Formula & Symmetry & System & Theory & Result \\
\hline
MoSiC$_{2}$ & P6$_{3}$mc, #186 & (0001) biaxial strain, ε = -2% & PW91 & density of electronic states g(E) within roughly 0.2 eV on either side of the Fermi level 0.415 states/eV per atom; strain energy per atom 13.89 meV per atom; average in-plane stress (tensile positive) -9.528 GPa \\
FePtNi$_{2}$ & Pmmm, #47 & - & r²SCAN & density of electronic states g(E) within roughly 0.2 eV on either side of the Fermi level 0.775 states/eV per atom; ⟨v$_{F}$⟩ 3.398 10⁵ m/s; spin polarization P close to the Fermi level -58.49 %; largest local magnetic moment (spin contribution) 3.136 μ_B \\
TaWMoP$_{3}$ & P$\bar{6}$, #174 & - & LDA & density of electronic states g(E) within roughly 0.2 eV on either side of the Fermi level 0.315 states/eV per atom \\
B2 CuZr & - & - & PBEsol & density of electronic states g(E) within roughly 0.2 eV on either side of the Fermi level 1.360 states/eV per atom; ⟨v$_{F}$⟩ 2.983 10⁵ m/s; ΔE relative to Cm 31.57 meV per atom \\
PbSiGe$_{2}$ & P$\bar{4}$m2, #115 & - & PBEsol & density of electronic states g(E) within roughly 0.2 eV on either side of the Fermi level 0.100 states/eV per atom; VRH shear modulus G 28.99 GPa; VRH-averaged elastic modulus E 74.20 GPa; elastic stiffness coefficient c$_{11}$ 97.91 GPa; elastic stiffness coefficient c$_{12}$ 30.82 GPa; elastic stiffness coefficient c$_{13}$ 40.83 GPa \\
BaSnZrNbO6 & F-43m & - & PBEsol & density of electronic states g(E) within roughly 0.2 eV on either side of the Fermi level 0.346 states/eV per atom \\
Fe2Co3Ag3 & P4mm & +1.5% uniaxial strain along [001], other dimensions held & PBE & density of electronic states g(E) within roughly 0.2 eV on either side of the Fermi level 0.784 states/eV per atom; largest local magnetic moment (spin contribution) 2.881 μ_B \\
nickel germanide & Pnma, #62 & with the lattice vectors of NiSi & PBEsol & density of electronic states g(E) within roughly 0.2 eV on either side of the Fermi level 0.231 states/eV per atom \\